Calculated properties

Task: estimate the r2SCAN, against HSE06's band edges result for a substitutional Nb impurity at the Mo site in CaMo2O7 (#4).
Answer: acceptor transition level relative to the valence band maximum 2.55 eV and min(E_T − E_V, E_C − E_T) for the deepest defect level 2.55 eV

Task: estimate the r2SCAN+rVV10, against HSE06's band edges result for a substitutional B impurity at the P site in AgP15 (#2).
Answer: acceptor transition level relative to the valence band maximum 0.98 eV, min(E_T − E_V, E_C − E_T) for the deepest defect level 0.67 eV, defect-related photoluminescence (PL) peak energy 0.46 eV and defect capture barrier E_b (classical) 0.11 eV

Q: What does r2SCAN, against HSE06's band edges give for a substitutional Ir impurity at the Ge site in Cu2GeO3 (#9)?
A: The acceptor transition level relative to the valence band maximum is 1.00 eV and the min(E_T − E_V, E_C − E_T) for the deepest defect level is 0.55 eV.

Q: What does r2SCAN, against HSE06's band edges give for a substitutional Mn impurity at the Si site in Zn2Si2SbAs3 (#5)?
A: The acceptor transition level relative to the valence band maximum is 0.24 eV and the min(E_T − E_V, E_C − E_T) for the deepest defect level is 0.51 eV.

Q: What does r2SCAN+rVV10, against HSE06's band edges give for a substitutional Pd impurity at the Sn site in CdSnSbP (#9)?
A: The acceptor transition level relative to the valence band maximum is 0.32 eV and the min(E_T − E_V, E_C − E_T) for the deepest defect level is 0.26 eV.

Q: What does r2SCAN, against HSE06's band edges give for a substitutional Ca impurity at the Y site in Ba2Y2O5 (#12)?
A: The acceptor transition level relative to the valence band maximum is 0.99 eV and the min(E_T − E_V, E_C − E_T) for the deepest defect level is 0.99 eV.

Task: estimate the a hydrogen-like model (on r2SCAN's band mass) result for a substitutional Ag impurity at the Hg site in HgGa4P4Se (#160) (remark: a hydrogen-like estimate).
Answer: acceptor transition level relative to the valence band maximum 0.05 eV and min(E_T − E_V, E_C − E_T) for the deepest defect level 0.05 eV

Task: estimate the a hydrogen-like model (on r2SCAN+rVV10's band mass) result for Ge on Sb's site in Sb2Se2S (R-3m) (remark: a hydrogen-like estimate).
Answer: acceptor transition level relative to the valence band maximum 0.00 eV and min(E_T − E_V, E_C − E_T) for the deepest defect level 0.00 eV

Q: What does r2SCAN, against HSE06's band edges give for the Cl interstitial in La4Ga6O15 (#46)?
A: The acceptor transition level relative to the valence band maximum is 1.36 eV and the min(E_T − E_V, E_C − E_T) for the deepest defect level is 1.36 eV.

Q: What does r2SCAN, against HSE06's band edges give for a substitutional Sn impurity at the vanadium site in magnesium orthovanadate (#64)?
A: The acceptor transition level relative to the valence band maximum is 2.02 eV, the min(E_T − E_V, E_C − E_T) for the deepest defect level is 2.02 eV, the defect-related photoluminescence (PL) peak energy is 1.94 eV and the defect capture barrier E_b (classical) is 0.95 eV.

Q: What does r2SCAN, against HSE06's band edges give for a substitutional Ga impurity at the Si site in 4H-carborundum (#186)?
A: The acceptor transition level relative to the valence band maximum is 0.37 eV and the min(E_T − E_V, E_C − E_T) for the deepest defect level is 0.37 eV.

Task: estimate the r2SCAN+rVV10, against HSE06's band edges result for a substitutional Ge impurity at the Sb site in ordered AlSb0.75As0.25 (#215).
Answer: acceptor transition level relative to the valence band maximum 0.11 eV and min(E_T − E_V, E_C − E_T) for the deepest defect level 0.11 eV

Task: estimate the a hydrogen-like model (on r2SCAN's band mass) result for a substitutional Al impurity at the Si site in B20 ruthenium monosilicide (remark: a hydrogen-like estimate).
Answer: acceptor transition level relative to the valence band maximum 0.01 eV and min(E_T − E_V, E_C − E_T) for the deepest defect level 0.01 eV

Task: estimate the r2SCAN, against HSE06's band edges result for Cu on the Ge site in copper germanium sulphide (#44).
Answer: acceptor transition level relative to the valence band maximum 0.05 eV and min(E_T − E_V, E_C − E_T) for the deepest defect level 0.05 eV

Q: What does a hydrogen-like model (on r2SCAN's band mass) give for a substitutional Mg impurity at the Al site in Cu2Al2Se3S (#5) (remark: a hydrogen-like estimate)?
A: The acceptor transition level relative to the valence band maximum is 0.12 eV and the min(E_T − E_V, E_C − E_T) for the deepest defect level is 0.12 eV.

Q: What does r2SCAN, against HSE06's band edges give for Si on P's site in BeSnP2 (I-42d)?
A: The acceptor transition level relative to the valence band maximum is 0.54 eV and the min(E_T − E_V, E_C − E_T) for the deepest defect level is 0.54 eV.

Q: What does a hydrogen-like model (on r2SCAN's band mass) give for a substitutional C impurity at the P site in zincblende boron monophosphide (#216) (remark: a hydrogen-like estimate)?
A: The acceptor transition level relative to the valence band maximum is 0.10 eV and the min(E_T − E_V, E_C − E_T) for the deepest defect level is 0.10 eV.

Q: What does r2SCAN+rVV10, against HSE06's band edges give for Pb on Te's site in GeAs4Te7 (P-3m1)?
A: The acceptor transition level relative to the valence band maximum is 0.19 eV and the min(E_T − E_V, E_C − E_T) for the deepest defect level is 0.19 eV.

Q: What does a hydrogen-like model (on r2SCAN+rVV10's band mass) give for a substitutional P impurity at the Te site in CuGaTeSe (#24) (remark: a hydrogen-like estimate)?
A: The acceptor transition level relative to the valence band maximum is 0.03 eV and the min(E_T − E_V, E_C − E_T) for the deepest defect level is 0.03 eV.

Q: What does a hydrogen-like model (on r2SCAN's band mass) give for interstitial N in Cu3PSe4 (Pmn21) (remark: a hydrogen-like estimate)?
A: The acceptor transition level relative to the valence band maximum is 0.04 eV and the min(E_T − E_V, E_C − E_T) for the deepest defect level is 0.04 eV.

Q: What does a hydrogen-like model (on r2SCAN's band mass) give for a substitutional As impurity at the Te site in Al2GeTe (#122) (remark: a hydrogen-like estimate)?
A: The acceptor transition level relative to the valence band maximum is 0.04 eV and the min(E_T − E_V, E_C − E_T) for the deepest defect level is 0.04 eV.

Q: What does r2SCAN, against HSE06's band edges give for the F interstitial in copper(I) tetracyanoborate (#215)?
A: The acceptor transition level relative to the valence band maximum is 2.69 eV and the min(E_T − E_V, E_C − E_T) for the deepest defect level is 2.14 eV.

Q: What does r2SCAN, against HSE06's band edges give for a substitutional Cu impurity at the Cd site in BeCdSi2As4 (#82)?
A: The acceptor transition level relative to the valence band maximum is 0.08 eV and the min(E_T − E_V, E_C − E_T) for the deepest defect level is 0.08 eV.

Task: estimate the r2SCAN+rVV10, against HSE06's band edges result for a substitutional Cu impurity at the Zn site in ordered Cd0.75Zn0.25Te (#121).
Answer: acceptor transition level relative to the valence band maximum 0.51 eV and min(E_T − E_V, E_C − E_T) for the deepest defect level 0.51 eV

Q: What does a hydrogen-like model (on r2SCAN's band mass) give for a substitutional C impurity at the P site in ZnGaPS (#160) (remark: a hydrogen-like estimate)?
A: The acceptor transition level relative to the valence band maximum is 0.06 eV and the min(E_T − E_V, E_C − E_T) for the deepest defect level is 0.06 eV.

Q: What does a hydrogen-like model (on r2SCAN+rVV10's band mass) give for a substitutional Be impurity at the In site in CuAu-ordered In0.5Al0.5As (#115) (remark: a hydrogen-like estimate)?
A: The acceptor transition level relative to the valence band maximum is 0.04 eV and the min(E_T − E_V, E_C − E_T) for the deepest defect level is 0.04 eV.

Task: estimate the a hydrogen-like model (on r2SCAN's band mass) result for In on Sn's site in Be2SnGeP4 (I-4) (remark: a hydrogen-like estimate).
Answer: acceptor transition level relative to the valence band maximum 0.04 eV and min(E_T − E_V, E_C − E_T) for the deepest defect level 0.04 eV

Task: estimate the r2SCAN+rVV10, against HSE06's band edges result for interstitial O in Bi3SbTe6 (R-3m).
Answer: acceptor transition level relative to the valence band maximum 0.41 eV and min(E_T − E_V, E_C − E_T) for the deepest defect level 0.31 eV

Task: estimate the r2SCAN, against HSE06's band edges result for a substitutional Cu impurity at the Be site in Zn3BeSe4 (#215).
Answer: acceptor transition level relative to the valence band maximum 1.19 eV and min(E_T − E_V, E_C − E_T) for the deepest defect level 1.19 eV

Task: estimate the r2SCAN, against HSE06's band edges result for interstitial O in ZnHfN2 (P3m1).
Answer: acceptor transition level relative to the valence band maximum 1.45 eV and min(E_T − E_V, E_C − E_T) for the deepest defect level 1.45 eV

Task: estimate the r2SCAN+rVV10, against HSE06's band edges result for a substitutional Mn impurity at the Ga site in AgMg2GaTe4 (#121).
Answer: acceptor transition level relative to the valence band maximum 0.58 eV and min(E_T − E_V, E_C − E_T) for the deepest defect level 0.58 eV

Task: estimate the r2SCAN+rVV10, against HSE06's band edges result for a substitutional As impurity at the Te site in ordered MgTe0.75S0.25 (#25).
Answer: acceptor transition level relative to the valence band maximum 1.07 eV and min(E_T − E_V, E_C − E_T) for the deepest defect level 1.07 eV